the reaction BHOC(CH3)(CHC(CH3)(O))* → BOC(CH3)(CHC(CH3)(O))* + H* on Rh(100) was studied in rev-vdW-DF2 (remark: this method missed its lab check; a bond is so stretched that an adsorbate may be little more than its pieces), where its activation energy (E_a) relative to the adsorbed reactant state equals 0.00 eV.
the reaction cyclo[C(CC)CHCHCHCH]* → CHCHCHCHCCC* on Mo(110) precovered with 10.7 O per nm² (A = 1.12 nm²) was studied in rev-vdW-DF2 (remark: this method missed its lab check on clean surfaces' barriers; the layer rearranges into a higher form than its reference, and a lower one may exist; the layer has a lower arrangement that the search missed; the barrier may be far too high, as the path may not begin at the reactant's lowest pose), where its activation energy (E_a) relative to the adsorbed reactant state equals 1.41 eV and its reverse activation barrier from the adsorbed product equals 0.87 eV.
H2O2* decomposition to 2 OH* on the (111) surface of iridium already carrying 1.9 cyclopentadienyl (Cp) groups per square nanometer (A = 1.61 nm²) was studied in r²SCAN+rVV10//rev-vdW-DF2 (remark: the same calculation in rev-vdW-DF2 missed its lab check on clean surfaces' barriers; the layer has a lower arrangement that the search missed), where its activation energy (E_a) relative to the adsorbed reactant state equals 0.11 eV and its E_a,rev (from separately adsorbed products) equals 2.85 eV.
BH2OC(CH3)(CHC(CH3)(O))* → BHOC(CH3)(CHC(CH3)(O))* + H* on Ru(10-11) was studied in RPBE//rev-vdW-DF2 (remark: a lower, chelated state may have been missed; further bonds break past the saddle; the top lies below the separated reactants or products), where its activation energy (E_a) relative to the adsorbed reactant state equals -0.02 eV.